Calculated properties

GAM run on GeC (P-6m2) finished: energy of formation = 1.78 eV per atom
DFT (PBEsol) run on TiIr (P4/mmm), -0.8% uniaxial deformation along [001] (remark: doubtful) finished: energy relative to the unstrained cell = 1.099 meV/atom
MVS run on LiLa2FeO6 (R-3) (remark: not the ground state) finished: calculated band gap = 1.31 eV
DFT (r2SCAN) run on FeMnO3 (P21/m), under 12 GPa pressure finished: volume = 9.5 Å³ per atom